First-principles data

r2SCAN+U run on TiNbO4 [Pc] finished: average volume per atom = 11.3 Å³/atom
derived from AMSET without the carriers' screening of phonons (r2SCAN's bands fitted to HSE06's, with spin-orbit coupling), and from the phonons' Boltzmann equation (r2SCAN+rVV10) run on Ga2Te5 [P4/nnc], temperature: 300 finished: peak p-type ZT at 600 K with the lattice thermal conductivity scaled from 300 K = 0.49
Meep, on r2SCAN with the gap of HSE06 run on Sr2GaNbO6 [I4/m] finished: wire-grid polarisation extinction ratio for 193 nm light = 42.8 dB, transmission of the wire grid at 193 nm = 28 %
r2SCAN+D4 run on TiNbBi2 [P4mm] finished: shear modulus G = 20 GPa, Young's modulus E = 53 GPa
rev-vdW-DF2 run on orthorhombic Sb2Se3 [Pnma] finished: density = 5.78 g/cm3, energy relative to competing phases = -37 meV atom⁻¹ [lab value: density 5.8 g/cm³ (orthorhombic)]
DFT-r2SCAN run on Sr3IrO6(011) [P2_1/c] finished: γ_surf = 1.08 J/m2
DFT-HSE06 run on HgAs2 [P6_3/mmc] finished: theoretical energy gap = 0.00 eV
Boltzmann equation in r2SCAN+rVV10 run on GeSiTe3 [P-3], temperature: 300 finished: lattice thermal conductivity (κxx + κyy + κzz)/3 at 300 K (r2SCAN, BTE) = 0.96 W/(m K), lattice thermal conductivity along the least conductive direction at 300 K (BTE, r2SCAN) = 0.69 W/(m K), κL,max/κL,min at 300 K (r2SCAN, BTE) = 1.57, average frequency-normalised phonon linewidth at 300 K (Boltzmann transport, r2SCAN) = 1.97 %, off-diagonal share of the lattice thermal conductivity at 300 K from r2SCAN Boltzmann transport = 7.06 %
DFT-r2SCAN run on LaMnSbO [P4/nmm] finished: net spin moment = 0.00 μB/atom
DFT-r2SCAN run on Sc2O3 [Amm2] finished: maximum thickness-mode coupling k_t² for longitudinal bulk acoustic waves = 0.5 %, maximum longitudinal piezoelectric stress coefficient = 0.31 C/m2, hydrostatic piezoelectric coefficient dh = 2.1 pC/N, minimum principal strain per unit electric field along the polar axis = 0.3 pC/N
DFT-r2SCAN run on TiO2 [C2] finished: formation enthalpy = -3.25 eV atom⁻¹ [lab value: TiO2 (phase not stated): formation enthalpy -940 kJ/mol (298 K)]
DFT-r2SCAN run on La4BiTe3 [Pm-3m] finished: average interband ε2 from 800 to 2500 nm = 2.4, average C_abs/V of a small sphere in water (λ = 700–1350 nm) = 19.4 μm² per μm³, average C_abs/V of a small sphere in water (λ = 400–700 nm) = 13.9 μm² per μm³
r2SCAN+rVV10 run on DySi3O [R-3m] finished: bulk elastic modulus = 108 GPa
Boltzmann equation in the hybrid HSE06 run on CaAlTiN3 [Cc], temperature: 300 finished: average lattice thermal conductivity at 300 K from the Boltzmann transport equation (HSE06) = 16.31 W/(m K), LTC in the most thermally resistive direction at 300 K from the phonon Boltzmann equation at the HSE06 level = 15.25 W/(m K), κph anisotropy ratio (max/min, 300 K, HSE06-BTE) = 1.20, mean ratio of phonon linewidth to phonon frequency at 300 K from the Boltzmann equation with HSE06 force constants = 0.86 %, coherence fraction κC/κL at 300 K (HSE06, BTE) = 1.70 %
Boltzmann transport at a constant relaxation time (r2SCAN's bands fitted to HSE06's, with spin-orbit coupling) run on Cu2O [Fd-3m], temperature: 600, bands: hse06, doping: 21 finished: CRTA Seebeck coefficient α at an n-type doping level of 10²¹ cm⁻³ and 600 K = -59 uV/K, electron transport effective mass at 600 K and a carrier density of 10²¹ cm⁻³ = 1.08 m₀, Nv*K* at 600 K for an electron density of 10²¹ cm⁻³ = 0.9, maximum n-type power factor at 600 K (τ = 10 fs) = 11.8 μW/(cm K²), maximum n-type power factor along the best axis at 600 K (τ = 10 fs) = 11.8 μW/(cm K²), thermoelectric power factor (PF) anisotropy ratio, best/worst axis, with electron doping optimized for the best axis (T = 600 K) = 1.0
DFT-r2SCAN run on DyMnNi4 [F-43m] finished: average volume per atom = 13.5 Å³/atom
HSE06 with spin-orbit coupling run on ZnSe [P4/nmm] finished: theoretical energy gap = 2.51 eV [lab value: ZnSe (zincblende, F-43m): band gap 2.71 eV (300 K)]
DFT-HSE06 run on ZnBe3Se4 [R3m] finished: average volume per atom = 18.5 Å³/atom
r2SCAN with the coupling to phonons run on NdZn2Ge2 [I4/mmm] finished: electronic heat capacity coefficient γel (r2SCAN functional) = 7.63 mJ/(mol K²)
DFT-r2SCAN run on KLuMg6S8 [Fm-3m] finished: r2SCAN-BTE phonon thermal conductivity at 300 K, maximised over all directions = 2.01 W/(m K)
DFT-HSE06 run on LaNb3O6 [P6_322] finished: theoretical energy gap = 2.14 eV
G0W0 from r2SCAN (with r2SCAN's spin-orbit coupling added) run on pyrite-type RuS2 [Pa-3] finished: theoretical smallest direct gap from G0W0 with spin-orbit coupling = 1.53 eV, theoretical direct QP gap minus fundamental QP gap (G_0W_0, SOC included) = 0.21 eV
Boltzmann equation in r2SCAN run on LiNbO3-type ZnSnO3 [R3c] finished: off-diagonal share of the lattice thermal conductivity at 300 K from r2SCAN Boltzmann transport = 5.09 %, κL,max/κL,min at 300 K (r2SCAN, BTE) = 1.14, lattice thermal conductivity along the least conductive direction at 300 K (BTE, r2SCAN) = 7.70 W/(m K), average frequency-normalised phonon linewidth at 300 K (Boltzmann transport, r2SCAN) = 2.31 %, average κL (r2SCAN, 300 K) = 8.06 W/(m K)
DFT-r2SCAN run on BaAgTiNbO6(211) [F-43m] (remark: may be polar) finished: γ_surf = 1.85 J/m2